Simulation summary

r2SCAN gives TaNb2Ga (space group P42/mmc) a V/N of 17 Å3/atom.
r2SCAN gives a triclinic ThPb5K3F17(310) slab (space group #1) an E_surf of 0.4 J m-2.
r2SCAN gives KGa(PO4)F (space group Pna21) a V/N of 13 Å3/atom.
r2SCAN predicts that tetragonal Al2HfGe (space group #139) has a K0 of 118 GPa.